DFT results

Ca2Ga2O5 (space group Ima2, no. 46) by r2SCAN meta-GGA (remark: doubtful) → harmonic average of the effective mass of holes over crystal directions 1.023 m_e
SrCaAs4O8 (space group Cm, no. 8) by rev-vdW-DF2 → harmonic average of the effective mass of holes over crystal directions 1.088 m_e, median ħω of optical transitions 7.152 eV
hexagonal strontium nickelate, under uniaxial strain of -1.5% in the [1-100] direction by r2SCAN meta-GGA (remark: doubtful) → harmonic average of the effective mass of holes over crystal directions 3.763 m_e
C6H2B2Cl2Se4 (space group P-1, no. 2), (001) plane strained biaxially by -2% by rVV10 (remark: doubtful) → harmonic average of the effective mass of holes over crystal directions 2.356 m_e
BaZrN2 (space group P4/nmm, no. 129), under uniaxial strain of -1.5% in the [001] direction by DFT (PBEsol) → harmonic average of the effective mass of holes over crystal directions 0.454 m_e, strain energy E_s 1.376 meV/atom, uniaxial stress σ (positive in tension) -1.582 GPa
C8H18N4O6 (space group P2_1/c, no. 14), under 1 GPa pressure by rVV10 (remark: doubtful) → harmonic average of the effective mass of holes over crystal directions 6.894 m_e
Cu2TiS2Te (space group Imm2) by DFT (PBEsol) (remark: doubtful: the gap is so narrow that the bands may be inverted) → harmonic average of the effective mass of holes over crystal directions 0.499 m_e
barium monoselenide (BaSe) (space group P6_3/mmc, no. 194) by r2SCAN meta-GGA → harmonic average of the effective mass of holes over crystal directions 0.535 m_e
AlGaO3 (space group C2/c, no. 15), +1.6% biaxial strain in (001), no Poisson relaxation by DFT (PBEsol) → harmonic average of the effective mass of holes over crystal directions 2.037 m_e, strain energy E_s 6.283 meV/atom, average in-plane stress (tensile positive) 6.645 GPa
Li6PO5F (space group F-43m) by HSE06 hybrid DFT (remark: doubtful) → harmonic average of the effective mass of holes over crystal directions 4.691 m_e
CN6O (space group Pnma, no. 62), (001) plane strained biaxially by +2.25% by rev-vdW-DF2 (remark: doubtful) → harmonic average of the effective mass of holes over crystal directions 3.382 m_e
Be4ZnSe5 (space group I-4m2, no. 119) by DFT (PBEsol) → harmonic average of the effective mass of holes over crystal directions 0.379 m_e